DFT results

According to WC, Zr4P [Pm-3m] has a volume of 23.0 Å³ per atom.